{"formula": "In5PAs4", "sg": "R3m", "case": "(11-20) surface, 6.4 Å film", "xc": "DFT (PBEsol)", "electron affinity [eV]": 4.57}
{"formula": "zinc-blende BAs", "case": "(110) surface plane, 15.3 Å thick film", "xc": "HSE06 hybrid DFT", "electron affinity [eV]": 4.47}
{"formula": "Al3AsSb2", "sg": "P3m1", "case": "(11-20) surface plane, 4.2 Å thick film", "xc": "DFT (PBEsol)", "electron affinity [eV]": 3.79}
{"formula": "ordered PbS0.5Se0.5", "sg": "R-3m", "case": "(11-20) surface plane, 4.3 Å thick film", "xc": "DFT-LDA", "electron affinity [eV]": 3.50}